{"formula": "Ti3NbN4", "sg": "Pm-3m", "xc": "SevenNet-l3i5 (machine-learned potential)", "heat of formation [eV per atom]": -1.6}
{"formula": "ScGe2SbSe5", "sg": "P3m1", "xc": "r2SCAN meta-GGA", "remark": "doubtful: it includes the strain energy of another functional's geometry", "heat of formation [eV per atom]": -0.7}
{"formula": "NbZrHf2Se8", "sg": "P-4m2", "xc": "DFT (PBE)", "heat of formation [eV per atom]": -0.9}
{"formula": "TaVRe", "sg": "Imma", "xc": "DFT (PBE)", "remark": "doubtful: it includes the strain energy of another functional's geometry", "heat of formation [eV per atom]": -0.3}
{"formula": "NaSnNbBiO6", "sg": "F-43m", "xc": "DFT (PBEsol)", "heat of formation [eV per atom]": -1.6}
{"formula": "ZnMgF4", "sg": "I41/amd", "xc": "DFT-LDA", "remark": "doubtful: it includes the strain energy of another functional's geometry", "heat of formation [eV per atom]": -3.0}
{"formula": "TiWRuPt", "sg": "P4mm", "xc": "r2SCAN meta-GGA", "heat of formation [eV per atom]": -0.3}
{"formula": "ScAlN2", "sg": "C2/m", "xc": "r2SCAN meta-GGA", "heat of formation [eV per atom]": -1.7}